First-principles data

Li₂PbBeO₄ [#82] by DFT-r2SCAN → n(Pb 6s) per atom summed over filled states 1.0, band center ε_6s − E_VBM of occupied Pb states -6.43 eV, n(Pb 6p) per atom summed over filled states 1.0, band center ε_6p − E_VBM of occupied Pb states -2.62 eV, n(O 2p) per atom summed over filled states 5.0, band center ε_2p − E_VBM of occupied O states -1.55 eV